According to rev-vdW-DF2, atomic H adsorbed on Al-terminated θ-CuAl2(001) precovered with 16.4 H per nm² (cell cross-section 1.83 nm^2) (remark: the surface itself rearranges; may include a further rebuilding of the surface) has a closest H(ads)–Cu(surf) contact of 1.58 Å and a closest H(ads)–Al(surf) contact of 1.80 Å. At the r²SCAN+rVV10 level, SiHCl3 adsorbed on bare Cu(100) (coverage 0.99 per nm², intact) (remark: at best metastable, as a reacted form is lower in r2SCAN+rVV10) shows a shortest bond length between an H atom of the adsorbate and an Cu atom of the surface of 1.89 Å, a largest change in d(Si–H) from the free to the adsorbed molecule of 0.035 Å and a largest change in d(Si–Cl) from the free to the adsorbed molecule of 0.009 Å.